First-principles data

rev-vdW-DF2 predicts that Bi4S2TeSeCl4 (Cm) has a hole mass (harmonic mean over directions) of 1.094 m_e.
r2SCAN predicts that ordered Zr0.5Ti0.5GeO4 (I-4) (remark: doubtful) has a hole mass (harmonic mean over directions) of 1.626 m_e.